Computed values

* LiBa5Nb4O15 [R-3m]: hybrid DFT (HSE06) (remark: doubtful: it includes the strain energy of another functional's geometry) heat of formation -2.9 eV/atom